Simulation summary

r2SCAN+rVV10 predicts that In2 S3 Te1 Zn1 [P2/m, no. 10] (T/K = 600) has a frequency at which the normalised accumulated lattice thermal conductivity reaches 50% of 35 1/cm and a frequency at which the normalised accumulated lattice thermal conductivity reaches 90% of 75 1/cm.
r2SCAN gives Ca1 O8 V2 Zr1 [I-4m2, no. 119] a strongest infrared line wavenumber of 770 1/cm, an integrated IR intensity (strongest peak) of 6308 km/mol, an IR intensity summed over all modes of 13958 km/mol and a highest polar longitudinal optical phonon frequency of 979 1/cm.